Compound; Symmetry; Case; Theory; Work function Φ [eV]
Nb5Ni; -; (010) film, about 13 Å thick ({110} on the underlying cubic axes); DFT (r2SCAN); 4.6
Hf3Co2NiSi3; P3m1; (11-20) surface, 3.9 Å film; DFT (r2SCAN); 3.4
Zr2Ta2Rh; I4/mmm; (110) surface, 9.4 Å film; BLYP; 3.8
SrCaAuAg; -; (110) film, about 8 Å thick, with Zn for the outermost Ag; hybrid DFT (HSE06); 2.7